First-principles data

| Formula | Space group | Case | Theory | Remark | Result |
|---|---|---|---|---|---|
| tetragonal intermetallic IrNi5Cu4 | P4/mmm | - | PET-OMat-S (machine-learned potential) | - | C44 121.6 GPa; νH 0.319; longitudinal sound speed in the polycrystalline material 5.253 km/s; transverse elastic wave velocity in the polycrystal 2.711 km/s; Debye temperature from elastic wave velocities 399.4 K |
| tetragonal intermetallic TaCo2Al5 | I4/mmm | at 6 gigapascals | EAM (force field) | doubtful: it relaxed to a cell whose proportions differ from the given one's by over 8% | C44 67.92 GPa; νH 0.380; longitudinal sound speed in the polycrystalline material 5.690 km/s; transverse elastic wave velocity in the polycrystal 2.500 km/s; Debye temperature from elastic wave velocities 345.0 K |
| tetragonal intermetallic Hf5Ru3 | P4/mmm | lattice parameters set to Ti5Ru3 values | PET-OMAD-S (machine-learned potential) | - | C44 146.8 GPa; νH 0.322; longitudinal sound speed in the polycrystalline material 5.503 km/s; transverse elastic wave velocity in the polycrystal 2.820 km/s; Debye temperature from elastic wave velocities 384.9 K |
| tetragonal AlBaTe2F | P4/mmm | lattice parameters set to BaScTe2F values | PET-MAD-S 1.6 (machine-learned potential) | - | C44 29.21 GPa; νH 0.196; longitudinal sound speed in the polycrystalline material 3.663 km/s; transverse elastic wave velocity in the polycrystal 2.253 km/s; Debye temperature from elastic wave velocities 242.0 K |
| rhombohedral ordered Ba0.5Sr0.5TlI3 | R3 | - | PET-MAD-S 1.6+D3(BJ) (machine-learned potential) | - | C44 4.34 GPa; νH 0.416; longitudinal sound speed in the polycrystalline material 1.975 km/s; transverse elastic wave velocity in the polycrystal 0.748 km/s; Debye temperature from elastic wave velocities 69.07 K |
| Hg5SSeTe3 | R3m | - | Stillinger-Weber (force field) | - | C44 14.72 GPa; νH 0.348; longitudinal sound speed in the polycrystalline material 2.924 km/s; transverse elastic wave velocity in the polycrystal 1.410 km/s; Debye temperature from elastic wave velocities 150.8 K |
| RbLi2YCl6 | R-3 | - | SevenNet-l3i5 (machine-learned potential) | - | C44 4.74 GPa; νH 0.286; longitudinal sound speed in the polycrystalline material 3.267 km/s; transverse elastic wave velocity in the polycrystal 1.788 km/s; Debye temperature from elastic wave velocities 190.5 K |
| tetragonal intermetallic BaZnGa2In | I-4m2 | - | PET-MAD-S 1.6 (machine-learned potential) | - | C44 40.52 GPa; νH 0.228; longitudinal sound speed in the polycrystalline material 3.777 km/s; transverse elastic wave velocity in the polycrystal 2.241 km/s; Debye temperature from elastic wave velocities 257.2 K |
| Al4NPAs2 | P-4m2 | - | MACE-MPA-0 (machine-learned potential) | doubtful: it relaxed to a cell whose proportions differ from the given one's by over 8% | C44 44.36 GPa; νH 0.346; empirical Vickers hardness estimate 4.902 GPa; longitudinal sound speed in the polycrystalline material 6.429 km/s; transverse elastic wave velocity in the polycrystal 3.116 km/s; Debye temperature from elastic wave velocities 392.1 K |
| tetragonal SnCs2Br4I2 | I4/mmm | - | PET-MAD-S 1.6+D3(BJ) (machine-learned potential) | - | C44 11.07 GPa; νH 0.297; longitudinal sound speed in the polycrystalline material 2.230 km/s; transverse elastic wave velocity in the polycrystal 1.199 km/s; Debye temperature from elastic wave velocities 118.7 K |
| trigonal intermetallic Fe3Co4Pt3 | P3m1 | - | EAM (force field) | - | C44 53.56 GPa; νH 0.373; longitudinal sound speed in the polycrystalline material 4.289 km/s; transverse elastic wave velocity in the polycrystal 1.929 km/s; Debye temperature from elastic wave velocities 281.0 K |
| trigonal ordered CuCNTe0.5Se0.5 | P3m1 | - | SevenNet-l3i5 (machine-learned potential) | - | C44 6.18 GPa; νH 0.385; longitudinal sound speed in the polycrystalline material 3.650 km/s; transverse elastic wave velocity in the polycrystal 1.578 km/s; Debye temperature from elastic wave velocities 191.1 K |
| trigonal ordered AgCNTe0.5Se0.5 | P3m1 | - | MACE-MPA-0 (machine-learned potential) | - | C44 4.72 GPa; νH 0.397; longitudinal sound speed in the polycrystalline material 2.991 km/s; transverse elastic wave velocity in the polycrystal 1.237 km/s; Debye temperature from elastic wave velocities 137.7 K |
| hexagonal vanadium indium oxide (VInO3) | P63/mmc | - | MACE-MPA-0 (machine-learned potential) | - | C44 52.09 GPa; νH 0.417 |
| rhombohedral cadmium lead chloride (CdPbCl6) | R-3 | - | SevenNet-0+D3(BJ) (machine-learned potential) | - | C44 13.91 GPa; νH 0.299; longitudinal sound speed in the polycrystalline material 3.183 km/s; transverse elastic wave velocity in the polycrystal 1.705 km/s; Debye temperature from elastic wave velocities 191.5 K |
| tetragonal intermetallic Mg2Sc2Au | I4/mmm | - | PET-OMat-S (machine-learned potential) | - | C44 46.23 GPa; νH 0.297; longitudinal sound speed in the polycrystalline material 4.109 km/s; transverse elastic wave velocity in the polycrystal 2.206 km/s; Debye temperature from elastic wave velocities 261.9 K |
| hexagonal intermetallic MgHf5 | P-62m | - | MACE-MPA-0 (machine-learned potential) | - | C44 51.95 GPa; νH 0.292; longitudinal sound speed in the polycrystalline material 3.875 km/s; transverse elastic wave velocity in the polycrystal 2.099 km/s; Debye temperature from elastic wave velocities 248.4 K |
| CsErS2 | P63/mmc | - | PET-OMat-S (machine-learned potential) | not the ground state | C44 21.45 GPa; νH 0.252; longitudinal sound speed in the polycrystalline material 3.779 km/s; transverse elastic wave velocity in the polycrystal 2.177 km/s; Debye temperature from elastic wave velocities 234.9 K |
| rhombohedral Ti3Te2Se | R32 | - | optPBE-vdW | - | C44 89.34 GPa; νH 0.225; longitudinal sound speed in the polycrystalline material 5.170 km/s; transverse elastic wave velocity in the polycrystal 3.081 km/s; Debye temperature from elastic wave velocities 371.7 K |
| hexagonal calcium platinum boride (CaPt6B2) | P6/mmm | - | PET-OMAD-S (machine-learned potential) | - | C44 10.40 GPa; νH 0.398 |
| Ba5Hf4Se13 | I4/mmm | - | MACE-MPA-0 (machine-learned potential) | - | C44 18.04 GPa; νH 0.296; longitudinal sound speed in the polycrystalline material 3.676 km/s; transverse elastic wave velocity in the polycrystal 1.980 km/s; Debye temperature from elastic wave velocities 212.9 K |
| tetragonal intermetallic Hf5Mn4Ru | P4/mmm | - | LDA | doubtful | C44 58.73 GPa; νH 0.315; longitudinal sound speed in the polycrystalline material 4.619 km/s; transverse elastic wave velocity in the polycrystal 2.401 km/s; Debye temperature from elastic wave velocities 324.7 K |
| GaAl5P5Sb | P3m1 | - | PET-OMat-S (machine-learned potential) | - | C44 37.16 GPa; νH 0.262; empirical Vickers hardness estimate 6.159 GPa; longitudinal sound speed in the polycrystalline material 6.494 km/s; transverse elastic wave velocity in the polycrystal 3.687 km/s; Debye temperature from elastic wave velocities 434.2 K |
| Zn2SnTe3 | P-3m1 | - | MACE-MPA-0 (machine-learned potential) | - | C44 20.34 GPa; νH 0.325; longitudinal sound speed in the polycrystalline material 3.242 km/s; transverse elastic wave velocity in the polycrystal 1.651 km/s; Debye temperature from elastic wave velocities 184.5 K |
| tetragonal intermetallic Fe4RhPd3 | P4/mmm | - | PET-OMat-S (machine-learned potential) | - | C44 97.87 GPa; νH 0.287; longitudinal sound speed in the polycrystalline material 4.900 km/s; transverse elastic wave velocity in the polycrystal 2.679 km/s; Debye temperature from elastic wave velocities 372.1 K |
| tetragonal lanthanum nickel aluminum germanide (La2NiAl4Ge2) | I4/mmm | - | PET-OMat-S (machine-learned potential) | - | C44 43.99 GPa; νH 0.213; longitudinal sound speed in the polycrystalline material 5.121 km/s; transverse elastic wave velocity in the polycrystal 3.093 km/s; Debye temperature from elastic wave velocities 372.4 K |
| trigonal intermetallic Mg6Rh2Pt | P-3m1 | - | PET-OMAD-S (machine-learned potential) | - | C44 26.75 GPa; νH 0.308; longitudinal sound speed in the polycrystalline material 4.543 km/s; transverse elastic wave velocity in the polycrystal 2.391 km/s; Debye temperature from elastic wave velocities 312.1 K |
| rhombohedral hafnium aluminum nitride (Hf2AlN) | R-3m | - | MACE-MPA-0 (machine-learned potential) | - | C44 73.34 GPa; νH 0.306; longitudinal sound speed in the polycrystalline material 4.981 km/s; transverse elastic wave velocity in the polycrystal 2.633 km/s; Debye temperature from elastic wave velocities 349.9 K |
| trigonal CoP2O6 | P-31m | lattice parameters set to CoAs2O6 values | optPBE-vdW | - | C44 35.01 GPa; maximum site-projected spin moment 2.658 μ_B; νH 0.222; longitudinal sound speed in the polycrystalline material 6.418 km/s; transverse elastic wave velocity in the polycrystal 3.836 km/s; Debye temperature from elastic wave velocities 580.4 K |
| tetragonal cobalt boride (Co2B) | I4/mcm | - | PET-OMat-S (machine-learned potential) | - | C44 112.7 GPa; νH 0.307; longitudinal sound speed in the polycrystalline material 7.074 km/s; transverse elastic wave velocity in the polycrystal 3.736 km/s; Debye temperature from elastic wave velocities 605.6 K |
| rhombohedral rubidium potassium copper antimonide (RbK2Cu3Sb2) | R-3m | - | PET-MAD-S 1.6 (machine-learned potential) | - | C44 14.87 GPa; νH 0.289; longitudinal sound speed in the polycrystalline material 2.863 km/s; transverse elastic wave velocity in the polycrystal 1.559 km/s; Debye temperature from elastic wave velocities 168.7 K |
| Mn4Pt5 | I4/mmm | - | PET-OMat-S (machine-learned potential) | not the ground state | C44 68.46 GPa; νH 0.338; longitudinal sound speed in the polycrystalline material 3.826 km/s; transverse elastic wave velocity in the polycrystal 1.893 km/s; Debye temperature from elastic wave velocities 255.9 K |